compound	space group	case	method	remark	result
GaTaCGe	No. 160	on the lattice of GaVCGe	PBEsol	-	⟨d$_{NN}$⟩ 2.041 angstrom; average distance from the Ta site to its first coordination shell 1.943 angstrom
Mg$_{2}$CdHgTe$_{4}$	No. 8	+1.5% biaxial strain in the (001) plane, other dimensions held	PBEsol	-	⟨d$_{NN}$⟩ 2.821 angstrom; shortest Te–neighbor distance in the first coordination shell 2.811 angstrom; largest Te–ligand distance in the first coordination shell 2.859 angstrom
Zr2SSe3	-	sheet	PBEsol	-	⟨d$_{NN}$⟩ 2.601 angstrom; thickness excluding van der Waals radii 3.369 angstrom; cell length a 3.617 angstrom; b 6.263 angstrom; average distance from the Zr site to its 6 nearest neighbors 2.666 angstrom
GaB$_{3}$N$_{2}$P$_{2}$	No. 156	on the lattice of AlB3N2P2	rev-vdW-DF2	-	⟨d$_{NN}$⟩ 1.765 angstrom; average distance from the Ga site to its 3 nearest neighbors 1.765 angstrom
RuFeCSe	No. 31	on the lattice of RuFeCS	PBEsol	-	⟨d$_{NN}$⟩ 2.134 angstrom; average distance from the Se site to its 6 nearest neighbors 2.368 angstrom
Ta$_{3}$VO$_{10}$	No. 6	+1.5% biaxial strain in the (100) plane, other dimensions held	PBEsol	-	⟨d$_{NN}$⟩ 1.864 angstrom; largest Ta–ligand distance in the first coordination shell 2.287 angstrom
ScTi$_{4}$TaGa$_{8}$	No. 12	-3% uniaxial strain along [001], other dimensions held	PBE	-	⟨d$_{NN}$⟩ 2.607 angstrom; shortest Ti–neighbor distance in the first coordination shell 2.652 angstrom; largest Ti–ligand distance in the first coordination shell 2.742 angstrom
BiPd	No. 194	+2.4% uniaxial strain along [1-100], other dimensions held	PBEsol	-	⟨d$_{NN}$⟩ 2.832 angstrom; shortest Pd–neighbor distance in the first coordination shell 2.808 angstrom; largest Pd–ligand distance in the first coordination shell 2.867 angstrom
TiVGe4	F222	+3% uniaxial strain along [010], other dimensions held	r²SCAN	-	⟨d$_{NN}$⟩ 2.591 angstrom; shortest V–neighbor distance in the first coordination shell 2.601 angstrom; largest V–ligand distance in the first coordination shell 2.933 angstrom
In$_{2}$CuP	No. 63	on the lattice of Na2CuP	PBEsol	-	⟨d$_{NN}$⟩ 2.580 angstrom; average distance from the In site to its 13 nearest neighbors 3.145 angstrom
Li2Nb2O3Se3	R3	on the lattice of Li2Nb2O3S3	PBEsol	-	⟨d$_{NN}$⟩ 2.118 angstrom; average distance from the Se site to its 4 nearest neighbors 2.592 angstrom
L12 VPt$_{3}$	-	on the lattice of FePt3	PBEsol	-	⟨d$_{NN}$⟩ 2.727 angstrom; average distance from the V site to its 12 nearest neighbors 2.727 angstrom
α-MoSi$_{2}$	No. 139	+1.5% biaxial strain in the (110) plane, other dimensions held	PBE	-	⟨d$_{NN}$⟩ 2.625 angstrom; shortest Mo–neighbor distance in the first coordination shell 2.625 angstrom; largest Mo–ligand distance in the first coordination shell 2.681 angstrom
PbCd$_{5}$S$_{3}$Se$_{3}$	No. 8	+2.25% shear strain between [100] and [010]	PBEsol	-	⟨d$_{NN}$⟩ 2.570 angstrom; shortest Pb–neighbor distance in the first coordination shell 2.724 angstrom; largest Pb–ligand distance in the first coordination shell 2.919 angstrom
Mo$_{2}$SbS$_{2}$	No. 11	-3% uniaxial strain along [001], other dimensions held	PBE	-	⟨d$_{NN}$⟩ 2.458 angstrom; shortest Mo–neighbor distance in the first coordination shell 2.362 angstrom; largest Mo–ligand distance in the first coordination shell 2.860 angstrom
SnO$_{2}$	No. 154	on the lattice of TiO2	PBEsol	-	⟨d$_{NN}$⟩ 1.954 angstrom; average distance from the Sn site to its 4 nearest neighbors 1.957 angstrom
HfSiN$_{2}$O	No. 4	on the lattice of GeSiN2O	PBE	-	⟨d$_{NN}$⟩ 1.729 angstrom; average distance from the Hf site to its 4 nearest neighbors 2.006 angstrom
Al$_{2}$B$_{2}$N$_{3}$P	No. 156	on the lattice of Ga2B2N3P	PBEsol	-	⟨d$_{NN}$⟩ 1.719 angstrom; average distance from the Al site to its first coordination shell 1.881 angstrom
VZr$_{3}$SSe$_{7}$	No. 156	on the lattice of HfZr3SSe7	PBE+D3(BJ)	-	⟨d$_{NN}$⟩ 2.636 angstrom; average distance from the V site to its 6 nearest neighbors 2.563 angstrom
Ta$_{5}$Ge$_{3}$	No. 140	+1.5% biaxial strain in the (001) plane, other dimensions held	PBE	-	⟨d$_{NN}$⟩ 2.680 angstrom; shortest Ge–neighbor distance in the first coordination shell 2.624 angstrom; largest Ge–ligand distance in the first coordination shell 3.027 angstrom
GeSiO$_{4}$	No. 5	+1.5% uniaxial strain along [100], other dimensions held	PBE	-	⟨d$_{NN}$⟩ 1.678 angstrom; shortest Si–neighbor distance in the first coordination shell 1.646 angstrom; largest Si–ligand distance in the first coordination shell 1.649 angstrom
Na$_{2}$CaOF$_{2}$	No. 123	+1% uniaxial strain along [001], other dimensions held	PBE	-	⟨d$_{NN}$⟩ 2.320 angstrom; shortest Ca–neighbor distance in the first coordination shell 2.320 angstrom; largest Ca–ligand distance in the first coordination shell 2.355 angstrom
BiTeI	-	sheet, +0.75% biaxial strain in its plane	PBE	-	⟨d$_{NN}$⟩ 3.149 angstrom; thickness excluding van der Waals radii 3.741 angstrom; shortest I–neighbor distance in the first coordination shell 3.291 angstrom; largest I–ligand distance in the first coordination shell 3.291 angstrom
CrAsS$_{4}$	-	sheet, +1.5% biaxial strain in its plane	r²SCAN	not the ground state	⟨d$_{NN}$⟩ 2.219 angstrom; thickness excluding van der Waals radii 3.604 angstrom; shortest S–neighbor distance in the first coordination shell 2.149 angstrom; largest S–ligand distance in the first coordination shell 2.483 angstrom